V2AlC MAX phase (space group P63/mmc), neutral C-on-Al antisite, 32-atom cell
functional: r²SCAN
average outward displacement of the defect's nearest neighbors: -0.061 Å
largest displacement magnitude among host-lattice atoms: 0.127 Å

H4MnO2Br2 (space group C2/m, #12), V_{H}[0] center, simulation box of 36 atoms
functional: PBEsol
remark: not the ground state
average outward displacement of the defect's nearest neighbors: 0.148 Å
largest displacement magnitude among host-lattice atoms: 0.375 Å

EuRhSi3 (space group I4mm), neutral Si vacancy (5-fold site), 25-atom cell
functional: PBEsol
average outward displacement of the defect's nearest neighbors: 0.079 Å
largest displacement magnitude among host-lattice atoms: 0.129 Å

TaCo4Cu (space group F-43m), neutral Cu-on-Co antisite, 24-atom cell
functional: r²SCAN
average outward displacement of the defect's nearest neighbors: 0.019 Å
largest displacement magnitude among host-lattice atoms: 0.043 Å

RuZrBa2O6 (space group Fm-3m, #225), V_{O}[0] center, simulation box of 30 atoms
functional: r²SCAN
average outward displacement of the defect's nearest neighbors: 0.037 Å
largest displacement magnitude among host-lattice atoms: 0.137 Å

IrAg2BaF8 (space group P2/m, #10), V_{F}[0] center (2-fold site), simulation box of 36 atoms
functional: r²SCAN
average outward displacement of the defect's nearest neighbors: -0.072 Å
largest displacement magnitude among host-lattice atoms: 1.393 Å

CuNiCo2 (space group P3m1, #156), V_{Co}[0] center (next to 9 Co and 3 Ni), simulation box of 36 atoms
functional: PBEsol
average outward displacement of the defect's nearest neighbors: -0.022 Å
largest displacement magnitude among host-lattice atoms: 0.040 Å

Zn8Cu4Ag (space group C2/m, #12), V_{Zn}[0] center (site 3 of 4), simulation box of 26 atoms
functional: r²SCAN
average outward displacement of the defect's nearest neighbors: -0.065 Å
largest displacement magnitude among host-lattice atoms: 0.215 Å

Al6Pt4Ca (space group P-6m2, #187), Al_{Ca}[0] center, simulation box of 66 atoms
functional: r²SCAN
average outward displacement of the defect's nearest neighbors: -0.083 Å
largest displacement magnitude among host-lattice atoms: 0.153 Å

RuTa3Se8 (space group Cm, #8), Ru_{Se}[0] center (site 1 of 4), simulation box of 24 atoms
functional: r²SCAN+rVV10
average outward displacement of the defect's nearest neighbors: -0.159 Å
largest displacement magnitude among host-lattice atoms: 0.250 Å

Cd2Zn2S3Se (space group P3m1), neutral Cd-on-Zn antisite (next to 4 S), 32-atom cell
functional: r²SCAN
average outward displacement of the defect's nearest neighbors: 0.143 Å
largest displacement magnitude among host-lattice atoms: 0.162 Å

AgAu2Nb (space group Cm, #8), V_{Nb}[0] center, simulation box of 36 atoms
functional: r²SCAN
average outward displacement of the defect's nearest neighbors: -0.032 Å
largest displacement magnitude among host-lattice atoms: 0.113 Å

Na3As-type Na3P, V_{Na}[0] center (9-fold site), simulation box of 24 atoms
functional: r²SCAN
average outward displacement of the defect's nearest neighbors: -0.271 Å
largest displacement magnitude among host-lattice atoms: 0.452 Å

Sb3Se4 (space group R-3m), neutral Sb vacancy (site 1 of 2), 49-atom cell
functional: r²SCAN+D3(BJ)
average outward displacement of the defect's nearest neighbors: 0.048 Å
largest displacement magnitude among host-lattice atoms: 0.159 Å

In3As2Sb (space group P-3m1, #164), V_{In}[0] center (next to 6 As), simulation box of 24 atoms
functional: PBEsol
average outward displacement of the defect's nearest neighbors: 0.071 Å
largest displacement magnitude among host-lattice atoms: 0.291 Å

TiRhPdGa (space group I-4m2), neutral Ga vacancy, 32-atom cell
functional: r²SCAN
average outward displacement of the defect's nearest neighbors: -0.043 Å
largest displacement magnitude among host-lattice atoms: 0.146 Å